Computed values

formula  system  functional  remark  highest phonon wavenumber at q = 0 (without LO–TO splitting) [1/cm]
PbFCl-type calcium hydride bromide  +1% biaxial strain in the (001) plane  PBE+D3(BJ)  without LO-TO splitting  1009